Calculations on La2ZnPtO6 (R-3) with r2SCAN yield a rms displacement at 298 K (O, c) of 0.125 Å and a rms displacement at 298 K (O, perpendicular to c) of 0.096 Å.

Calculations on SrNi2Ge2 (I4/mmm) with r2SCAN yield a rms displacement at 298 K (Sr, c) of 0.090 Å, a rms displacement at 298 K (Sr, perpendicular to c) of 0.100 Å, a rms displacement at 298 K (Ni, c) of 0.097 Å, a rms displacement at 298 K (Ni, perpendicular to c) of 0.144 Å, a rms displacement at 298 K (Ge, c) of 0.141 Å and a rms displacement at 298 K (Ge, perpendicular to c) of 0.112 Å.

With r2SCAN+rVV10, we obtain for WTeSe (C2/m) a rms displacement at 298 K (Se, a) of 0.090 Å, a rms displacement at 298 K (Se, b) of 0.078 Å and a rms displacement at 298 K (Se, c) of 0.085 Å.

Calculations on RbCo2Se3 (Cmcm) with r2SCAN yield a rms displacement at 298 K (Se, a) of 0.151 Å, a rms displacement at 298 K (Se, b) of 0.178 Å and a rms displacement at 298 K (Se, c) of 0.129 Å.

Calculations on rutile cobalt fluoride with r2SCAN+U yield a rms displacement at 298 K (Co, c) of 0.071 Å, a rms displacement at 298 K (Co, perpendicular to c) of 0.087 Å, a rms displacement at 298 K (F, c) of 0.089 Å and a rms displacement at 298 K (F, perpendicular to c) of 0.117 Å.

Calculations on Ca2ZnBiSb (Cmc21) with r2SCAN+rVV10 yield a rms displacement at 298 K (Ca, a) of 0.108 Å, a rms displacement at 298 K (Ca, b) of 0.116 Å, a rms displacement at 298 K (Ca, c) of 0.152 Å, a rms displacement at 298 K (Zn, a) of 0.106 Å, a rms displacement at 298 K (Zn, b) of 0.128 Å and a rms displacement at 298 K (Zn, c) of 0.128 Å.

Calculations on NdGa2Al2 (I4/mmm) with r2SCAN yield a rms displacement at 298 K (Nd, c) of 0.095 Å, a rms displacement at 298 K (Nd, perpendicular to c) of 0.090 Å, a rms displacement at 298 K (Ga, c) of 0.094 Å, a rms displacement at 298 K (Ga, perpendicular to c) of 0.094 Å, a rms displacement at 298 K (Al, c) of 0.098 Å and a rms displacement at 298 K (Al, perpendicular to c) of 0.098 Å.

With r2SCAN, we obtain for Ba3MgPt2O9 (P63/mmc) a rms displacement at 298 K (O, c) of 0.097 Å and a rms displacement at 298 K (O, perpendicular to c) of 0.093 Å.

Calculations on CaMg2CrN4 (Pmn21) with r2SCAN yield a rms displacement at 298 K (Ca, a) of 0.086 Å, a rms displacement at 298 K (Ca, b) of 0.096 Å, a rms displacement at 298 K (Ca, c) of 0.094 Å, a rms displacement at 298 K (Mg, a) of 0.079 Å, a rms displacement at 298 K (Mg, b) of 0.081 Å and a rms displacement at 298 K (Mg, c) of 0.090 Å.

With r2SCAN+rVV10, we obtain for Hg3BeSe4 (I-42m) a rms displacement at 298 K (Hg, c) of 0.184 Å, a rms displacement at 298 K (Hg, perpendicular to c) of 0.187 Å, a rms displacement at 298 K (Be, c) of 0.120 Å, a rms displacement at 298 K (Be, perpendicular to c) of 0.119 Å, a rms displacement at 298 K (Se, c) of 0.129 Å and a rms displacement at 298 K (Se, perpendicular to c) of 0.127 Å.

Calculations on CuSiAsS (R3m) with r2SCAN yield a rms displacement at 298 K (S, c) of 0.083 Å and a rms displacement at 298 K (S, perpendicular to c) of 0.094 Å.

With r2SCAN, we obtain for Mg2SeS (P3m1) a rms displacement at 298 K (Mg, c) of 0.123 Å, a rms displacement at 298 K (Mg, perpendicular to c) of 0.115 Å, a rms displacement at 298 K (Se, c) of 0.115 Å, a rms displacement at 298 K (Se, perpendicular to c) of 0.109 Å, a rms displacement at 298 K (S, c) of 0.112 Å and a rms displacement at 298 K (S, perpendicular to c) of 0.105 Å.

Calculations on vanadium dioxide(M) with r2SCAN+U yield a rms displacement at 298 K (V, a) of 0.072 Å, a rms displacement at 298 K (V, b) of 0.069 Å, a rms displacement at 298 K (V, c) of 0.064 Å, a rms displacement at 298 K (O, a) of 0.072 Å, a rms displacement at 298 K (O, b) of 0.074 Å and a rms displacement at 298 K (O, c) of 0.072 Å.

With r2SCAN+U, we obtain for Ca7NiIr2O12 (R32) a rms displacement at 298 K (O, c) of 0.086 Å and a rms displacement at 298 K (O, perpendicular to c) of 0.094 Å.

With r2SCAN, we obtain for pyrostilpnite (silver thioantimonite) a rms displacement at 298 K (S, a) of 0.146 Å, a rms displacement at 298 K (S, b) of 0.138 Å and a rms displacement at 298 K (S, c) of 0.143 Å.

With r2SCAN, we obtain for CuMo2SbO8 (C2/c) a rms displacement at 298 K (Cu, a) of 0.089 Å, a rms displacement at 298 K (Cu, b) of 0.108 Å, a rms displacement at 298 K (Cu, c) of 0.109 Å, a rms displacement at 298 K (Mo, a) of 0.069 Å, a rms displacement at 298 K (Mo, b) of 0.072 Å and a rms displacement at 298 K (Mo, c) of 0.067 Å.

Calculations on tetragonal MnFeAs (P4/nmm) with r2SCAN yield a rms displacement at 298 K (Mn, c) of 0.082 Å, a rms displacement at 298 K (Mn, perpendicular to c) of 0.095 Å, a rms displacement at 298 K (Fe, c) of 0.074 Å, a rms displacement at 298 K (Fe, perpendicular to c) of 0.086 Å, a rms displacement at 298 K (As, c) of 0.072 Å and a rms displacement at 298 K (As, perpendicular to c) of 0.079 Å.

Calculations on orthorhombic lithium hexafluoroferrate(III) with r2SCAN+U yield a rms displacement at 298 K (F, a) of 0.114 Å, a rms displacement at 298 K (F, b) of 0.109 Å and a rms displacement at 298 K (F, c) of 0.102 Å.

Calculations on hexagonal PtSn with r2SCAN yield a rms displacement at 298 K (Pt, c) of 0.062 Å, a rms displacement at 298 K (Pt, perpendicular to c) of 0.090 Å, a rms displacement at 298 K (Sn, c) of 0.086 Å and a rms displacement at 298 K (Sn, perpendicular to c) of 0.078 Å.

With r2SCAN, we obtain for Ti2Ni2SnSb (I-42d) a rms displacement at 298 K (Ti, c) of 0.071 Å, a rms displacement at 298 K (Ti, perpendicular to c) of 0.072 Å, a rms displacement at 298 K (Ni, c) of 0.072 Å, a rms displacement at 298 K (Ni, perpendicular to c) of 0.072 Å, a rms displacement at 298 K (Sn, c) of 0.068 Å and a rms displacement at 298 K (Sn, perpendicular to c) of 0.068 Å.

Calculations on Rb2NaVF6 (R-3m) with r2SCAN+U yield a rms displacement at 298 K (Rb, c) of 0.120 Å, a rms displacement at 298 K (Rb, perpendicular to c) of 0.119 Å, a rms displacement at 298 K (Na, c) of 0.102 Å, a rms displacement at 298 K (Na, perpendicular to c) of 0.102 Å, a rms displacement at 298 K (V, c) of 0.083 Å and a rms displacement at 298 K (V, perpendicular to c) of 0.083 Å.

Calculations on Cs4PaO2(CO3)3 (C2/c) with r2SCAN yield a rms displacement at 298 K (Cs, a) of 0.153 Å, a rms displacement at 298 K (Cs, b) of 0.165 Å, a rms displacement at 298 K (Cs, c) of 0.155 Å, a rms displacement at 298 K (Pa, a) of 0.120 Å, a rms displacement at 298 K (Pa, b) of 0.110 Å and a rms displacement at 298 K (Pa, c) of 0.111 Å.

With r2SCAN+U, we obtain for bismuth manganite (BiMnO3) (Pnma) a rms displacement at 298 K (O, a) of 0.092 Å, a rms displacement at 298 K (O, b) of 0.095 Å and a rms displacement at 298 K (O, c) of 0.095 Å.

With r2SCAN+rVV10, we obtain for CsHoSiS4 (P212121) a rms displacement at 298 K (Si, a) of 0.098 Å, a rms displacement at 298 K (Si, b) of 0.096 Å, a rms displacement at 298 K (Si, c) of 0.106 Å, a rms displacement at 298 K (S, a) of 0.111 Å, a rms displacement at 298 K (S, b) of 0.110 Å and a rms displacement at 298 K (S, c) of 0.113 Å.

Calculations on MgMn(SeO4)2 (I-4m2) with r2SCAN+U yield a rms displacement at 298 K (O, c) of 0.103 Å and a rms displacement at 298 K (O, perpendicular to c) of 0.119 Å.

Calculations on Ca2P2S6 (P21/c) with r2SCAN yield a rms displacement at 298 K (S, a) of 0.114 Å, a rms displacement at 298 K (S, b) of 0.112 Å and a rms displacement at 298 K (S, c) of 0.116 Å.

Calculations on Rb2AgVSe4 (Fddd) with r2SCAN+rVV10 yield a rms displacement at 298 K (Rb, a) of 0.200 Å, a rms displacement at 298 K (Rb, b) of 0.189 Å, a rms displacement at 298 K (Rb, c) of 0.157 Å, a rms displacement at 298 K (Ag, a) of 0.114 Å, a rms displacement at 298 K (Ag, b) of 0.177 Å and a rms displacement at 298 K (Ag, c) of 0.213 Å.

With r2SCAN+U, we obtain for beta-cobalt(II) sulfate a rms displacement at 298 K (O, a) of 0.095 Å, a rms displacement at 298 K (O, b) of 0.092 Å and a rms displacement at 298 K (O, c) of 0.096 Å.

Calculations on EuCuAs (P63/mmc) with r2SCAN yield a rms displacement at 298 K (Eu, c) of 0.087 Å, a rms displacement at 298 K (Eu, perpendicular to c) of 0.090 Å, a rms displacement at 298 K (Cu, c) of 0.111 Å, a rms displacement at 298 K (Cu, perpendicular to c) of 0.087 Å, a rms displacement at 298 K (As, c) of 0.106 Å and a rms displacement at 298 K (As, perpendicular to c) of 0.074 Å.

With r2SCAN, we obtain for clinopyroxene CaMgGe2O6 a rms displacement at 298 K (Ca, a) of 0.102 Å, a rms displacement at 298 K (Ca, b) of 0.073 Å, a rms displacement at 298 K (Ca, c) of 0.079 Å, a rms displacement at 298 K (Mg, a) of 0.106 Å, a rms displacement at 298 K (Mg, b) of 0.094 Å and a rms displacement at 298 K (Mg, c) of 0.080 Å.

With r2SCAN, we obtain for Ca3AlP3 (Pnma) a rms displacement at 298 K (P, a) of 0.090 Å, a rms displacement at 298 K (P, b) of 0.084 Å and a rms displacement at 298 K (P, c) of 0.091 Å.

With r2SCAN, we obtain for magnesium tungsten oxide (MgWO4) (Pbcn) a rms displacement at 298 K (Mg, a) of 0.084 Å, a rms displacement at 298 K (Mg, b) of 0.082 Å, a rms displacement at 298 K (Mg, c) of 0.072 Å, a rms displacement at 298 K (W, a) of 0.058 Å, a rms displacement at 298 K (W, b) of 0.058 Å and a rms displacement at 298 K (W, c) of 0.054 Å.